r²SCAN+rVV10 run on β′-molybdic oxide (P2_1/c, monoclinic) finished: total (electronic + ionic) dielectric constant = 18.6; vs measured: MoO3 (Pnma): static permittivity 35 (298 K)
a switching path (energies and Berry phases in r²SCAN) run on alpha-cadmium diphosphide finished: ideal switching field = 64.2 MV/cm
r2SCAN run on AlCuMg (P-62m, hexagonal) finished: ρ = 4.08 g cm⁻³, E_coh per atom = 3.20 eV atom⁻¹, density of states at the Fermi level = 0.277 per eV per atom
r2SCAN run on Li4H3 (R3m) finished: minimum ħω_p over polarizations = 0.80 eV, total solar absorptance of a smooth, flat surface = 58 %, −ε1/ε2 at 633 nm = 0.00, power reflection coefficient at 633 nm = 33 %, daylight transmittance at a film thickness of 10 nm = 93 %
r2SCAN run on Lu2Sn2O7 (lutetium stannate) (Fd-3m, cubic) finished: enthalpy of formation = -2.79 eV atom⁻¹
r²SCAN+rVV10 run on AlSbSe3 (Cmc2_1, orthorhombic) finished: electron density-of-states effective mass = 1.38 m₀, smallest principal value of the conduction-band effective mass tensor = 0.62 m₀, maximum directional electron effective mass = 4.17 m₀, CB to CB+1 separation ΔE at the CBM k-point = 0.37 eV, density of states effective mass of holes mdh = 2.52 m₀, mh* along the lightest direction = 0.41 m₀
r2SCAN run on BeB2Se4 (Pc, monoclinic) finished: ρ = 4.78 g cm⁻³, signed distance to the hull of all other phases (positive above) = 61 meV/atom, E_coh per atom = 4.11 eV atom⁻¹
r2SCAN run on Mg2Cs3F7 (I4/mmm, tetragonal) finished: net magnetic moment μ = 0.00 μB per atom
r2SCAN run on CaMgGe2N4 (I-4) finished: electron density-of-states effective mass = 0.26 m₀, smallest principal value of the conduction-band effective mass tensor = 0.26 m₀, maximum directional electron effective mass = 0.27 m₀, CB to CB+1 separation ΔE at the CBM k-point = 1.63 eV, density of states effective mass of holes mdh = 2.43 m₀, mh* along the lightest direction = 0.76 m₀
r²SCAN, of the electrons alone, at long wavelengths run on Zr2MoO6F2 (Cmm2) finished: double refraction = 0.528, refr. index = 2.141
r²SCAN, from the optical spectrum run on RuVB3 (Cmcm, orthorhombic) finished: ωp,intra = 4.30 eV
PBEsol with the coupling to phonons run on BiPdSe (P213) finished: Sommerfeld constant γ = 4.55 mJ/(mol K²)
r²SCAN+rVV10 run on In4CdRb2As (P4mm, tetragonal) finished: enthalpy of formation = -0.31 eV atom⁻¹
rev-vdW-DF2 run on ordered K0.75Na0.25H (Pm-3m, cubic) finished: net magnetic moment μ = 0.00 μB per atom
HSE06 run on InKRb2F6 (Fm-3m, cubic) finished: calculated smallest direct band-gap energy Eg,dir = 7.68 eV, ρ = 3.74 g cm⁻³, signed distance to the hull of all other phases (positive above) = 17 meV/atom
r2SCAN run on PtRh3Ba2 (R-3m, rhombohedral) (remark: the magnetic order is undecided) finished: largest site-resolved magnetic moment = 0.20 μ_B, net magnetization = 0.05 T, magnitude of the spin polarisation of the Fermi-level density of states = 38 %, energy gain of the FM state over the most stable alternative spin configuration = 1 meV per magnetic atom